DFT results

Q: What does r2SCAN+rVV10 give for HgI2(001) (P4_2/nmc) grown on GaTe(20-1) (C2/m)?
A: The work of separation (WoS) is 0.16 J m-2, the shortest distance across the interface is 3.69 angstrom and the interfacial dipole energy is 0.03 eV.

Q: What does r2SCAN+rVV10 give for ZnSe(100) (F-43m) grown on LaYO3(100) (Pnma)?
A: The work of separation (WoS) is 0.92 J m-2, the shortest distance across the interface is 1.92 angstrom and the interfacial dipole energy is 1.41 eV.

Task: estimate the r2SCAN+rVV10 result for TiN(100) (Fm-3m) grown on ZrSiO4(110) (I4_1/amd) (remark: this method failed a lab check: work of separation).
Answer: work of separation (WoS) 1.07 J m-2

Q: What does r2SCAN+rVV10 give for P42/mnm MgF2(100) on R-3m CuCrO2(1-102)?
A: The work of separation (WoS) is 0.86 J m-2, the shortest distance across the interface is 1.99 angstrom and the interfacial dipole energy is 0.56 eV.

Q: What does r2SCAN+rVV10 give for YCuO2(11-20) (P6_3/mmc) grown on GaN(0001)A (P6_3mc)?
A: The work of separation (WoS) is 2.38 J m-2, the shortest distance across the interface is 1.88 angstrom and the interfacial dipole energy is 0.36 eV.

Q: What does r2SCAN+rVV10 give for P4/mbm RbAlF4(100) on Pc Ag2ZnSiS4(010)?
A: The work of separation (WoS) is 0.37 J m-2, the shortest distance across the interface is 2.06 angstrom and the interfacial dipole energy is -1.65 eV.

Q: What does r2SCAN+rVV10 give for Ir(001) on a B-type pentoxide-structured Ta2O5(110) substrate (remark: this method failed a lab check: a work of adhesion's change between two substrates)?
A: The interfacial cleavage energy is 1.44 J m-2, the work of adhesion Wad (at most 2γ_metal) is 1.44 J m-2 and the contact angle is 127 degrees.

Task: estimate the r2SCAN+rVV10 result for TmN(100) (Fm-3m) grown on PtS(101) (P4_2/mmc).
Answer: work of separation (WoS) 1.55 J m-2, shortest distance across the interface 2.28 angstrom and interfacial dipole energy -1.30 eV

Q: What does r2SCAN+rVV10 give for Ni(001) on a M′-fergusonite-structured YTaO4(010) substrate (remark: this method failed a lab check: a work of adhesion's change between two substrates)?
A: The interfacial cleavage energy is 1.13 J m-2, the work of adhesion Wad (at most 2γ_metal) is 1.13 J m-2 and the contact angle is 128 degrees.

Task: estimate the r2SCAN+rVV10 result for ZrGe(110) (Pnma) grown on MgSiAs2(110) (I-42d) (remark: this method failed a lab check: work of separation).
Answer: work of separation (WoS) 1.38 J m-2

Task: estimate the r2SCAN+rVV10 result for RuAl(100) (Pm-3m) grown on BaMoO3(100) (Pm-3m).
Answer: work of separation (WoS) 3.45 J m-2, shortest distance across the interface 2.08 angstrom and contact potential Vc 1.04 eV

Q: What does r2SCAN+rVV10 give for Ibam Ba2ZnBi2(010) on Aea2 Si2CN4(100)?
A: The work of separation (WoS) is 0.69 J m-2, the shortest distance across the interface is 2.70 angstrom and the interfacial dipole energy is -1.25 eV.

Q: What does r2SCAN+rVV10 give for NdSb(100) (Fm-3m) grown on BaHI(001) (P4/nmm) (remark: this method failed a lab check: work of separation)?
A: The work of separation (WoS) is 0.60 J m-2.

Q: What does r2SCAN+rVV10 give for CaCN2(01-12) (R-3m) grown on AlP(100) (F-43m)?
A: The work of separation (WoS) is 1.03 J m-2, the shortest distance across the interface is 1.94 angstrom and the interfacial dipole energy is -2.34 eV.

Task: estimate the r2SCAN+rVV10 result for Ca(111) on an Al-terminated 211 MAX-structured Ti2AlN(0001) substrate.
Answer: interfacial cleavage energy 1.79 J m-2, work of adhesion Wad (at most 2γ_metal) 1.12 J m-2, contact angle 0 degrees and separation between the metal and substrate slabs 2.56 angstrom

Q: What does r2SCAN+rVV10 give for R-3m PtCoO2(01-12) on I41/amd NbBO4(100) (remark: this method failed a lab check: work of separation)?
A: The work of separation (WoS) is 1.10 J m-2.

Q: What does r2SCAN+rVV10 give for Ir(111) (Fm-3m) grown on NbB2(0001) (P6/mmm)?
A: The work of separation (WoS) is 6.30 J m-2, the shortest distance across the interface is 2.52 angstrom and the contact potential Vc is 1.02 eV.

Task: estimate the r2SCAN+rVV10 result for Bi3Se4(0001) (R-3m) grown on V3Sb(111) (Pm-3n).
Answer: work of separation (WoS) 2.84 J m-2, shortest distance across the interface 2.37 angstrom and contact potential Vc 1.18 eV

Q: What does r2SCAN+rVV10 give for Cmcm YGe(010) on R3m CsGeI3(11-20) (remark: this method failed a lab check: work of separation)?
A: The work of separation (WoS) is 0.99 J m-2.

Task: estimate the r2SCAN+rVV10 result for Os(0001) on an orthorhombic perovskite-structured LaInO3(100) substrate (remark: this method failed a lab check: a work of adhesion's change between two substrates).
Answer: interfacial cleavage energy 2.10 J m-2, work of adhesion Wad (at most 2γ_metal) 2.10 J m-2 and contact angle 115 degrees

Q: What does r2SCAN+rVV10 give for Si3Ge(210) (P-4m2) [diamond structure (310)] grown on SrGeTeO6(11-20) (P312)?
A: The work of separation (WoS) is 2.96 J m-2, the shortest distance across the interface is 1.62 angstrom and the interfacial dipole energy is 0.28 eV.

Q: What does r2SCAN+rVV10 give for Ge2Sb2Te5(0001) (P-3m1) grown on Sc2S3(001) (Fddd)?
A: The work of separation (WoS) is 0.37 J m-2, the shortest distance across the interface is 3.20 angstrom and the interfacial dipole energy is -0.27 eV.

Task: estimate the r2SCAN+rVV10 result for Nb3S4(10-10) (P6_3/m) grown on TiS3(10-1) (P2_1/m) (remark: this method failed a lab check: work of separation).
Answer: work of separation (WoS) 1.51 J m-2

Q: What does r2SCAN+rVV10 give for CuPd(110) on Ta-ended TaN(10−12) (tungsten carbide structure)?
A: The interfacial cleavage energy is 4.07 J m-2, the work of adhesion Wad (at most 2γ_metal) is 3.90 J m-2, the contact angle is 0 degrees and the separation between the metal and substrate slabs is 1.86 angstrom.

Q: What does r2SCAN+rVV10 give for Ba2TiO4(10-1) (P2_1/c) grown on Si(110) (Fd-3m)?
A: The work of separation (WoS) is 1.68 J m-2, the shortest distance across the interface is 1.70 angstrom and the interfacial dipole energy is -2.99 eV.

Q: What does r2SCAN+rVV10 give for TaN(10-10) (P-62m) grown on Bi2Te3(0001) (R-3m) (remark: this method failed a lab check: work of separation)?
A: The work of separation (WoS) is 1.50 J m-2.

Task: estimate the r2SCAN+rVV10 result for Ag(111) (Fm-3m) grown on La2SiO5(100) (P2_1/c) (remark: this method failed a lab check: work of separation).
Answer: work of separation (WoS) 0.75 J m-2

Task: estimate the r2SCAN+rVV10 result for MgAu(111) (Pm-3m) grown on Pr2O3(0001) (P-3m1) (remark: this method failed a lab check: work of separation).
Answer: work of separation (WoS) 1.25 J m-2

Task: estimate the r2SCAN+rVV10 result for AlInAs2(100) (P-4m2) [zincblende (110)] grown on ZnSnAs2(110) (I-42d).
Answer: interfacial separation energy per unit area 1.71 J m-2, minimum film–substrate interatomic distance 2.43 angstrom and dipole at the interface 0.00 eV

Q: What does r2SCAN+rVV10 give for ZnSe(110) (F-43m) grown on CrN(100) (Fm-3m)?
A: The work of separation (WoS) is 0.69 J m-2, the shortest distance across the interface is 2.07 angstrom and the interfacial dipole energy is 1.01 eV.

Task: estimate the r2SCAN+rVV10 result for Nb6C5(021) (C2/m) grown on PbTiO3(100) (Pm-3m) (remark: this method failed a lab check: work of separation).
Answer: work of separation (WoS) 2.26 J m-2

Task: estimate the r2SCAN+rVV10 result for NbTe4(100) (P4/mcc) grown on YTaO4(11-1) (P2/c) (remark: this method failed a lab check: work of separation).
Answer: work of separation (WoS) 0.34 J m-2